Calculated properties

1. Ta(NtBu)(NEt2)3 adsorbed on bare Si0.5Ge0.5(100), with buckled dimers (p(2×2)), coverage 0.41 per nm², intact: r2SCAN+rVV10 (remark: partly dissociated, with a bond stretched by over 18%; one random arrangement of the alloy) closest bonding distance of adsorbate Ta to surface Ge 2.73 angstrom, closest bonding distance of adsorbate N to surface Si 1.76 angstrom, largest change in Ta-N bond length on adsorption 0.349 angstrom, largest change in C-N bond length on adsorption 0.073 angstrom, largest change in C-H bond length on adsorption -0.011 angstrom